Q: What does r2SCAN+rVV10 give for the reaction CoCp(CO)2 → Co(C5H5)(CO)* + CO* (dissociative adsorption) on Cu(110) surface, no adsorbates or surface termination groups (1.08 nm² cell) (remark: a structure isn't fully relaxed)?
A: The transition-state interatomic distance of the Co–C bond broken in the reaction is 2.26 Å and the lower bound on the imaginary mode frequency at the first-order saddle point is 180 cm-1.

Q: What does r2SCAN on r2SCAN+rVV10 geometries give for a C atom (bonded to 2 O and C) of intact adsorbed acetic acid on (-111)-oriented monoclinic HfO2 with a hydroxylated surface holding 2.3 terminal OH, 2.3 bridged OH and 2.3 H2O per square nanometre (coverage 0.76 per nm²) (remark: at best metastable, as a reacted form is lower)?
A: The ground-state q_Bader(C) is 1.61 e.

Task: estimate the rev-vdW-DF2 result for the surface reaction C2H4(a) → 2 CH2(a) on Si-terminated NiSi2 (111) precovered with 15.6 Si per square nanometre (1.15 nm² cell) (remark: this method missed its lab check on clean surfaces' barriers; the surface itself rearranges; an adsorbed state may be short-lived; the products may have a lower form, or attract).
Answer: activation energy of the reverse reaction from the separately adsorbed products 1.52 eV

Task: estimate the r2SCAN+rVV10 result for the reaction O-H* + SiH2Cl2 → O-SiH2Cl* + HCl (first ligand exchange) on hydroxylated bixbyite In2O3(111) facet with bridging OH groups at a density of 3.4 per square nanometre (1.78 nm² cell) (remark: not checked against measurements).
Answer: reaction energy at the best site found, after byproduct desorption and relative to the separated reactants -0.70 eV

Q: What does r2SCAN give for a defect pair of oxygen in an interstitial position and substitutional carbon in α-Ge (at the measured lattice, charge 0, Cs symmetry, local vibrational mode: the 2nd highest of 5)?
A: The harmonic ¹⁶O → ¹⁸O isotope shift for the defect O atom is -0.7 cm-1 and the change in harmonic wavenumber when the defect's carbon-12 atom is replaced by carbon-13 is -22.2 cm-1.

Task: estimate the r2SCAN result for Fd-3m Ge with [Be_Ge] = 1.4×10²¹ cm⁻³ (3.12% of lattice sites) (periodic array of neutral dopants, at the undoped r2SCAN lattice, conduction band edge taken at L) (remark: the same calculation in HSE06 missed its lab check).
Answer: relative SOC shift of the hole optical mass in the pristine crystal under equivalent rigid-band hole doping 7 %

Q: What does PBE0-D3(BJ) on r2SCAN+rVV10 geometries give for the reaction Ge-Se + H2O → Ge-OH + H-Se of one molecule with one Ge-Se bond in amorphous-phase GeSe (at one 2.52 Å bond picked for a low transition state, with the attacked Ge bonded to 3 Se, and the leaving Se to 2 Ge at an angle of 89° to the bond) (remark: a learned potential made the glass; the attacked bond doesn't fully break; a higher saddle may lie on the way)?
A: The theoretical transition-state band gap at Γ is 1.89 eV.

Q: What does r2SCAN-D4/SMD//B3LYP-D4 give for the aqueous cleavage of the Sn-O bond of Sn(OH)-OSnOH (a cluster model of SnO) by HCl (3 further explicit waters, etchant at 1 mol/L, its parts already together, a path on which the metal first binds the new group) (remark: this method missed its lab check; rough, as its top isn't a saddle; the metal has fewer neighbors than in many solids, so may react far more easily than its film; the metal may hold too few waters; ωB97M-V's barriers on metals are below measured ones; forms with a further bridge, which can be much lower, were left out)?
A: The Δ‡G at 25 °C (greatest increase from the reactants or any preceding local minimum) is 21.9 kJ mol⁻¹ and the common logarithm of the transition-state theory (TST) rate per bond per second with 1 molar pre-associated etchant at 25 °C is 9.0.

Q: What does HSE06 give for a near-interface V_O–H defect in the m-HfO2(001)/a-SiO2 stack (0.8 Å into the monoclinic HfO2 from interface 2) (remark: one site in one model; a metastable level; the passivant doesn't stay bonded at the defect; includes a wider rearrangement of the stack; this method missed its lab check)?
A: The (+2/+1) charge transition level above the VBM of monoclinic HfO2 is 2.17 eV.

Q: What does r2SCAN give for a Zn atom (bonded to 4 O; 3.13 Å from the defect) at an O vacancy holding one H (charge +1; as H on metal; the missing O was bonded to 2 Ga and 1 Zn; nearest metals Ga at 1.6 Å, Ga at 2.0 Å, Zn at 2.5 Å, Zn at 3.1 Å and Zn at 3.3 Å) in amorphous gallium-zinc oxide (1:1 Ga:Zn) (remark: such values missed their lab check; a learned potential made the glass)?
A: The nuclear quadrupole coupling constant C_Q of ⁶⁷Zn is 23.4 MHz and the electric field gradient asymmetry parameter is 0.15.

Task: estimate the r2SCAN+rVV10 result for the band of the Si-O stretch of OH bonded to Si (mixed with the bend of OH bonded to Si; motion of the slab's own bonds; 5 modes per cell) at the reacting site before the step O-H* + Hf(NEt2)4 → O-Hf(NEt2)3* + HNEt2 on OH-terminated α-cristobalite SiO2(101) with 4.9 single Si-OH groups per nm² (1.6 nm² cell).
Answer: mean bond distance of the stretching bonds 1.630 Å, bond-parallel Cartesian force constant k_∥ between the two bonded atoms 26.4 eV/Å² and contrib. of named motion to band 51 %

Task: estimate the r2SCAN+rVV10 result for a shorted capacitor of tetragonal (P4mm) BaTiO3 (001) between Pt(001) electrodes (25 cation planes thick, ending in BaO, fcc Pt strained to fit the film, abrupt single-domain model, planes counted from the interface that the polarization points away from) (remark: not checked against measurements).
Answer: mean net Bader charge on the cations of cation layer 25 1.54 e

Q: What does LDA give for perovskite BaTiO3 (stress-free, space group R3m, pseudocubic axes a ≤ b ≤ c) (remark: the same calculation in r2SCAN+rVV10 missed its lab check; the cell is polar, so this may be a frozen ferroelectric's response)?
A: The fraction of the a-axis ionic permittivity due to the soft mode is 0.76 and the relative contribution of the soft mode to the lattice dielectric constant along b is 0.76.

Q: What does rev-vdW-DF2 on r2SCAN+rVV10 geometries give for the reaction Si-O + H2S → Si-SH + H-O of one molecule with one Si-O bond in organosilicate glass (SiCOH) with CH3/Si = 1 (Si22C22O33H66 model) (at one 1.64 Å bond picked for a low transition state, with the attacked Si bonded to 3 O and 1 C, and the leaving O to 2 Si at an angle of 127° to the bond) (remark: the same calculation in r2SCAN+rVV10 missed its lab check on reaction energies; the glass is a bond-switching model)?
A: The net reaction energy E_rxn (reference: molecule in vacuum and empty glass matrix, negative values favorable) is 0.50 eV.

Task: estimate the PBEsol on r2SCAN geometries result for an extra K atom in amorphous Ta50C25N25 (relaxed from the largest voids, mean over sites) (remark: the same calculation in r2SCAN missed its lab check; a learned potential made the glass; other atoms move most in some hops; single hops understate the barrier to diffusion).
Answer: lowest single-hop migration barrier 2.40 eV and solution energy at the transition state of the lowest-barrier hop (bulk K reference) 5.49 eV

Q: What does r2SCAN+rVV10 with HSE06 band edges + a polaron self-interaction correction give for Bi on Cd's site in wurtzite CdS (space group P63mc) (in the growth that favours it most, with chemical potentials relative to the elements of 0 eV for Bi and -0.81 eV for Cd) (remark: not checked against measurements)?
A: The defect formation energy at the valence band maximum (q = 0) is 1.46 eV.

Q: What does r2SCAN give for an O atom (bonded to 2 Ga; 1.71 Å from the defect) at interstitial H (charge +1; as a hydroxyl; nearest metals Ga at 2.3 Å, Ga at 2.3 Å, Ga at 2.5 Å, Ga at 3.3 Å and Ga at 3.3 Å) in amorphous gallium-zinc oxide (5:1 Ga:Zn) (remark: such values missed their lab check; a learned potential made the glass)?
A: The ¹⁷O quadrupole coupling C_Q (eQV_zz/h) is -4.52 MHz and the electric field gradient asymmetry parameter is 0.83.

Q: What does rev-vdW-DF2 on r2SCAN+rVV10 geometries give for one hafnium atom on free-standing monolayer 1H-MoTe2 with one molybdenum vacancy (remark: the same calculation in r2SCAN+rVV10 missed its lab check)?
A: The E_ads at the most favorable site, referenced to the isolated atom, positive for binding is 10.81 eV and the energy change from an adatom on the pristine sheet to the most stable site is -8.96 eV.

Q: What does r2SCAN ΔSCF give for an O atom (neighbours Ga at 1.97 Å (which has 4 O), Zn at 1.98 Å (3 O), Zn at 1.99 Å (4 O), Zn at 2.09 Å (3 O); 2.62 Å from the defect) at an O vacancy holding one H (charge +1; as H on metal; the missing O was bonded to 1 Ga and 3 Zn; nearest metals Ga at 1.8 Å, Zn at 2.0 Å, Zn at 2.5 Å, Zn at 2.7 Å and Ga at 3.2 Å) in amorphous gallium-zinc oxide (1:5 Ga:Zn) (remark: not checked against measurements; a learned potential made the glass; without the cell's charged background, about 0.2 eV higher per unit of positive charge)?
A: The O 1s binding energy relative to the average for oxygen in the defect-free film is 0.84 eV.

Task: estimate the PBEsol on HSE06 geometries result for a defect pair of titanium replacing zirconium and lanthanum replacing zirconium in monoclinic ZrO2 (charge 0, spin 1/2, about C1 symmetry, nucleus: Ti with 6 O at 1.85 to 2.14 Å, part of the defect, 2.89 Å from the atom with the most spin) (remark: a lower, rearranged state exists).
Answer: net unpaired spin inside the atomic Voronoi polyhedron -0.009 electrons

Task: estimate the optB86b-vdW result for a bilayer of MoSiGeN4 (N-Si-N-Mo-N-Ge-N from the bottom) sliding from AbBcBbA BcCaCcB to AbBcBbA CaAbAaC stacking (sites lettered from the bottom, anions in capitals) (remark: not checked against measurements).
Answer: a (fixed at the monolayer value) 2.953 Å, change in the vacuum-to-vacuum electric potential difference, top minus bottom -247.9 mV, switchable 2D polarisation (half the magnitude of the change in vertical dipole per unit area) 1.097 pC/m and peak interlayer shear stress (out of AbBcBbA CaAbAaC stacking) 595 MPa

Task: estimate the HSE06 result for an O vacancy with added Cl near the interface of nitrided SiO2 on the polar faces of 4H-SiC (0.9 Å into the amorphous SiO2 from interface 1, the Si face, (0001), of 4H-SiC against nitrided SiO2) (remark: one site in one model).
Answer: integrated spin density in charge state -1 0.00 μ_B, shortest bond length of the Cl atom, to Si, charge state -1 2.045 Å and IAO partial charge on Cl (charge state -1) -0.26 e

Q: What does r2SCAN give for a defect pair of nitrogen replacing oxygen and germanium replacing yttrium in cubic Y2O3 (charge -2, on the Y site with 6 O at 2.28 Å) (remark: such values missed their lab check)?
A: The initial-state O 1s core-level binding energy shift relative to the pristine crystal for an atom 2.4 Å from the defect center is -0.46 eV, the initial-state O 1s core-level binding energy shift relative to the pristine crystal for an atom 2.5 Å from the defect center is -0.71 eV, the initial-state O 1s core-level binding energy shift relative to the pristine crystal for an atom 3.1 Å from the defect center is -0.91 eV, the initial-state O 1s core-level binding energy shift relative to the pristine crystal for an atom 3.2 Å from the defect center is -1.03 eV, the initial-state O 1s core-level binding energy shift relative to the pristine crystal for an atom 3.4 Å from the defect center is -0.48 eV and the initial-state O 1s core-level binding energy shift relative to the pristine crystal for an atom 3.6 Å from the defect center is -0.50 eV.

Task: estimate the HSE06+D3(BJ) result for interstitially incorporated O close to where an amorphous HfO2 film meets a single layer of MoS2 (3.7 Å into the amorphous HfO2 from interface 2, bonded to 1 Hf + 1 O at charge +1, bonded to 3 Hf at charge -2) (remark: one site in one model; shallow levels aren't counted; the defect moves or rebonds away from this site; its depth differs with its charge).
Answer: lowest-energy charge state when the Fermi level lies at the monolayer MoS2 valence-band edge 0.00 e and thermodynamically stable charge state q at E_F = E_c of monolayer MoS2 -2 e